DFT results

compound	symmetry	method	result
Y4CoAg	F-43m	r2SCAN meta-GGA	number of electrons per f.u. not assigned to any atom 0.35
C13H14N4O5	P-1	r²SCAN+rVV10	formation enthalpy -0.15 eV per atom